Mo5 Pt3 (Cmmm)
functional: r2SCAN+SOC
calculated VBM–CBM gap: 0.0 eV

As2 In5 P2 Sb1 (R3m)
functional: optB88-vdW
calculated VBM–CBM gap: 0.0 eV

Al7 Ni1 (Fm-3m)
functional: PBEsol+DMFT
calculated VBM–CBM gap: 0.0 eV

xenotime-type LuPO4
functional: B3PW91
calculated VBM–CBM gap: 8.3 eV
measured: band gap = 8.27 eV (approximate value)

Ru3Rh (Pmm2)
functional: OFR2
calculated VBM–CBM gap: 0.0 eV

C2 Ti1 W2 (Immm), constrained to the TiNb2C2 lattice
functional: PBEsol
calculated VBM–CBM gap: 0.0 eV

Cu3 Sb1 Te4 (I-42m)
functional: HISS
calculated VBM–CBM gap: 0.0 eV

Ga2Al5Sb7 (R3m)
functional: revTPSS
calculated VBM–CBM gap: 0.7 eV